PBEsol (partly with r2SCAN force constants) + T-matrix and Boltzmann transport predicts that Si-site Rh (RhSi) in beta-SiC (defects of charge +1, ignoring scattering from mobile carriers) (remark: the same calculation in r2SCAN missed its lab check on dopants that give free carriers; the defect's scattering is probably a little low; may not be converged in the phonon mesh; from a small supercell, whose images affect the defect strongly) has a threshold defect concentration (lowering the lattice thermal conductivity at 300 K by 10%) of 1.8e+18 cm⁻³ and a threshold defect concentration (lowering the lattice thermal conductivity at 300 K by 50%) of 5.6e+19 cm⁻³.